We ran RPBE//rev-vdW-DF2 on *CH3NH → *CH3N + *H over Ru(10-15) (remark: not checked against measurements) and found that its reaction energy with each species adsorbed separately is -0.11 eV. When *Mo(CH2CHCHCH2) → *Mo(CH2CHCCH2) + *H over Mo(110) is calculated with rev-vdW-DF2 (remark: this method puts whole depositions too far uphill; a bond is so stretched that an adsorbate may be little more than its pieces), the reaction energy with each species adsorbed separately is -0.16 eV.